Computed values

| Compound | System | Method | Remark | Result |
|---|---|---|---|---|
| pristine (110) facet of rutile-type TiO2 | surface Ti atom (bonded to 5 O, and to N of the adsorbate; 0.9 Å below the adsorbate-free surface's top heavy atom) beside the adsorbed product of the step SiMe3(NMe2) → SiMe3* + NMe2*, adsorption density 0.87 nm⁻² | PBEsol ΔSCF on r²SCAN+rVV10 geometries | its lab check passed, but had no case like this; its calibration, in a metal, may not carry over; the product may have lower forms; less sure for a transition metal in a compound | BE(Ti 2p3/2) relative to E_vac of the surface prior to adsorption (single-line experimental calibration) 462.81 eV |
| TiN(111) with a complete O monolayer at the would-be N positions and 1/3 ML of H bound to O | - | PBEsol ΔSCF on r²SCAN+rVV10 geometries | its lab check passed, but had no case like this; an idealized termination; its calibration, in a metal, may not carry over | Ti 2p3/2 core-electron binding energy (CEBE) in the bulk interior, with respect to EF and calibrated to a single experimental line 454.76 eV |
| amorphous HfO2 sandwiched between TiN(001) electrodes with 5.2 additional O atoms/nm² | Ti atom (bonded to 1 C at 1.99 Å and 5 N at 2.09 to 2.32 Å; bonded to the added C; 2.0 Å into the electrode from the electrode's outer plane) at interstitial C (in the electrode's outer plane) in a stack | r²SCAN ΔSCF | atoms' shifts narrowly missed their lab check; one small model of the interface; the stack has a lower, rebuilt form; includes a wider rearrangement of the stack; atoms move off their sites | XPS binding energy of Ti 2p3/2 with respect to the Fermi level, calibrated to a single experimental line 455.05 eV; EB(Ti 2p) − mean EB(Ti 2p, defect-free electrode interior) 0.00 eV |
| pristine C54 TiSi2(001) | surface Ti atom (bonded to 7 Si, and to O and C of the adsorbate; level with the adsorbate-free surface's top heavy atom; one of 2 alike) beside intact adsorbed W(CO)6, adsorption density 0.64 nm⁻² | PBEsol ΔSCF on r²SCAN+rVV10 geometries | its lab check passed, but had no case like this; the thin slab distorts; the surface is metastable, as it has a lower form; its calibration, in a metal, may not carry over; at best metastable, as a reacted form is lower | Fermi-referenced Ti 2p3/2 XPS binding energy calibrated to a single measured peak 453.99 eV |
| TiN(111)–Hf0.5Zr0.5O2–TiN(111) sandwich structure with Hf0.5Zr0.5O2 in the orthorhombic phase | Ti atom (bonded to 6 N at 2.11 to 2.14 Å; 2.4 Å into the electrode from the electrode's outer plane that the polarization points towards) in a stack | r²SCAN ΔSCF | atoms' shifts narrowly missed their lab check; one small model of the interface; the stack's own moments are left out | XPS binding energy of Ti 2p3/2 with respect to the Fermi level, calibrated to a single experimental line 455.14 eV; Ti 2p core-level shift (CLS) with respect to the mean line inside the electrode 0.02 eV |
| amorphous HfO2/amorphous SiO2 stack sandwiched between TiN(001) electrodes with 1.7 additional oxygen atoms/nm² | Ti atom (bonded to 1 O at 1.89 Å and 6 N at 2.05 to 2.34 Å; bonded to the added O; 2.1 Å into the electrode from the electrode's outer plane against the amorphous HfO2) at interstitial O (3.2 Å into the electrode from the electrode's outer plane against the amorphous HfO2) in a stack | r²SCAN ΔSCF | atoms' shifts narrowly missed their lab check; one small model of the interface | XPS binding energy of Ti 2p3/2 with respect to the Fermi level, calibrated to a single experimental line 455.32 eV; EB(Ti 2p) − mean EB(Ti 2p, defect-free electrode interior) 0.19 eV |
| amorphous ZrO2 sandwiched between TiN(001) electrodes with 5.2 additional O atoms/nm² | mean line of the regular Ti atoms inside the electrode in a stack | PBEsol ΔSCF on r²SCAN geometries | one small model of the interface | XPS binding energy of Ti 2p3/2 with respect to the Fermi level, calibrated to a single experimental line 455.53 eV |